{"compound": "PtPd4Cu3", "space_group": "Pmma", "system": "neutral palladium-on-platinum antisite defect, supercell of 32 atoms", "method": "r2SCAN", "mean outward displacement of first-shell atoms from the defect site [Å]": 0.002, "maximum host-atom displacement [Å]": 0.010}
{"compound": "BaPd6Si4", "space_group": "P-6m2", "system": "neutral silicon vacancy defect (8-fold site), supercell of 33 atoms", "method": "r2SCAN", "mean outward displacement of first-shell atoms from the defect site [Å]": 0.070, "maximum host-atom displacement [Å]": 0.240}
{"compound": "WMn2Pt9", "space_group": "P4/mmm", "system": "neutral platinum vacancy defect (site 1 of 4), supercell of 24 atoms", "method": "r2SCAN", "mean outward displacement of first-shell atoms from the defect site [Å]": -0.061, "maximum host-atom displacement [Å]": 0.098}
{"compound": "Sc2IrO6", "space_group": "P4_2/mnm", "system": "neutral scandium-on-iridium antisite defect, supercell of 36 atoms", "method": "r2SCAN", "mean outward displacement of first-shell atoms from the defect site [Å]": 0.154, "maximum host-atom displacement [Å]": 0.170}
{"compound": "Sn5S8Se2", "space_group": "P-3m1", "system": "neutral Se-on-S antisite (site 1 of 4), 45-atom cell", "method": "r²SCAN+D3(BJ)", "mean outward displacement of first-shell atoms from the defect site [Å]": 0.036, "maximum host-atom displacement [Å]": 0.041}
{"compound": "Ba2Ag3ZnAl4", "space_group": "P-4m2", "system": "neutral zinc-on-aluminum antisite defect (site 3 of 3), supercell of 30 atoms", "method": "r2SCAN", "mean outward displacement of first-shell atoms from the defect site [Å]": 0.325, "maximum host-atom displacement [Å]": 0.617}
{"compound": "Mg2Th", "space_group": "Fd-3m", "system": "neutral thorium-on-magnesium antisite defect, supercell of 24 atoms", "method": "r2SCAN", "mean outward displacement of first-shell atoms from the defect site [Å]": 0.120, "maximum host-atom displacement [Å]": 0.131}
{"compound": "VRu4Ge3", "space_group": "I4/mmm", "system": "neutral Ru vacancy, 32-atom cell", "method": "r2SCAN", "mean outward displacement of first-shell atoms from the defect site [Å]": -0.098, "maximum host-atom displacement [Å]": 0.262}
{"compound": "Sn2Si2CGe3", "space_group": "Cmm2", "system": "neutral carbon vacancy defect (next to 4 Sn), supercell of 32 atoms", "method": "r2SCAN", "mean outward displacement of first-shell atoms from the defect site [Å]": -0.122, "maximum host-atom displacement [Å]": 0.257}
{"compound": "TaCo6Al", "space_group": "P-6m2", "system": "neutral cobalt vacancy defect (site 2 of 2), supercell of 24 atoms", "method": "r2SCAN", "mean outward displacement of first-shell atoms from the defect site [Å]": -0.042, "maximum host-atom displacement [Å]": 0.314}
{"compound": "La8AsSe4S3", "space_group": "R-3m", "system": "neutral sulfur vacancy defect, supercell of 32 atoms", "method": "r2SCAN", "mean outward displacement of first-shell atoms from the defect site [Å]": 0.064, "maximum host-atom displacement [Å]": 0.074}
{"compound": "In2Al3Sb5", "space_group": "I-4m2", "system": "neutral aluminum vacancy defect (site 2 of 2), supercell of 30 atoms", "method": "r2SCAN", "mean outward displacement of first-shell atoms from the defect site [Å]": -0.291, "maximum host-atom displacement [Å]": 0.321}